- Mo₂S₂SeTe [P3m1], Cl dopant on a Se site (ClSe), substituted fraction x = 1/4: LDA calculated gap between filled and empty levels 0.000 eV
- TiRu₃Al₂(010) surface [Cmmm], 19.0 Å thick: r²SCAN mean distance to the nearest neighbour 2.582 Å, distance between the film's outermost nuclei 16.90 Å, shortest distance between two atoms 2.563 Å
- Pd₂P(111) surface [Fm3̄m], 13.0 Å thick: PBEsol (remark: doubtful) density of states within about 0.2 eV of the Fermi level 0.654 states/eV per atom
- Mg2Cd4S3Se3 [P2/m], Te substituting for Se (next to 2 Cd and 4 Mg), 1 in 6: vdW-DF3-opt1 substitution energy 1.1 eV
- Ca₅Ag(100) surface [C2/m], 12.1 Å thick: PBEsol work function 2.9 eV
- Pd₅Se(100) surface [C2/m], 7.7 Å thick: OFR2 (remark: doubtful: it includes the strain energy of another functional's geometry) surface energy 0.7 J/m²
- Ni3N [P6322], P substituting for N, 16.7% P: AM05 density of states within about 0.4 eV of the Fermi level 0.707 states/eV per atom
- InGa₃P₃Sb(112̄0) surface [P3m1], 6.0 Å thick: HISS+SOC ionization potential 5.7 eV
- AuCuSn₃ [P1̄]: r²SCAN (remark: doubtful: it includes the strain energy of another functional's geometry) energy of formation 0.1 eV per atom
- Cu₃Si(0001) surface [P6₃/mmc], 4.1 Å thick: PBEsol surface energy 1.3 J/m²
- wurtzite MnTe [P63mc], (11-20) surface, 4.4 Å film: PBEsol (remark: not the ground state) largest spin moment on one atom 4.337 μB
- Hf₅S₂Se₆Te₂ [P3m1], neutral Se vacancy (VSe) (site 1 of 6), 45-atom simulation cell: r2SCAN+D3(BJ) mean outward shift of the defect site's first shell of neighbours 0.341 Å, largest shift of a host atom 0.363 Å
- CsRbZn2P2 [P-3m1], (11-20) surface, 8.1 Å film: r2SCAN+D3(BJ)-ATM calculated band gap 1.7 eV
- La3Pt4Ge2 [C2/m], (010) surface, 8.6 Å film: r²SCAN (remark: doubtful: it includes the strain energy of another functional's geometry) surface energy 1.2 J/m²
- InAlS₃ [P6₃/mmc], neutral interstitial In (Inᵢ), 30-atom supercell, referenced to the pure elements: r²SCAN defect formation energy 2.6 eV
- Ba₃SiO₅ [I4/mcm], Ca dopant on a Ba site (CaBa) (10-fold site), substituted fraction x = 1/12: r²SCAN (remark: doubtful: the result may have an error that comes from the set-up or the analysis) mean distance from the doped site to its 10 nearest neighbours 2.940 Å
- Hf₂Nb₂C₃ [C2/m]: PBEsol density of states within about 0.2 eV of the Fermi level 0.302 states/eV per atom, shear modulus (Hill average) 146.1 GPa, Young's modulus (Hill average) 359.0 GPa, Poisson's ratio (Hill average) 0.229, longitudinal speed of sound in a polycrystal 6.306 km/s, transverse speed of sound in a polycrystal 3.740 km/s
- SiBiTe₃ [P3̄1m], free-standing 2D crystal, 1L: SevenNet-0+D3(BJ) (machine-learned potential) cleavage energy 0.3 J/m²
- Mg₂Al₂Se₃Te₂ [P3̄m1]: GAM hole mass (harmonic mean over directions) 0.656 m_e
- Ti2IrSi2 [C2/m]: r²SCAN volume 15 Å³ per atom
- BiNbO₄(110) surface [Cmc2₁], 7.6 Å thick: SevenNet-0 (machine-learned potential) (remark: doubtful) surface energy 0.4 J/m²
- Cu₃NiAl₄ [P4/mmm]: MS-B86bl energy of formation -0.4 eV per atom
- Ge₅Si₇ [P2], neutral Ge vacancy (VGe) (site 3 of 3), 48-atom simulation cell: WC calculated gap between filled and empty levels 0.000 eV
- Ir₅Pt(110) surface [P4/mmm], 7.7 Å thick: PET-OMAD-S (machine-learned potential) surface energy 2.9 J/m²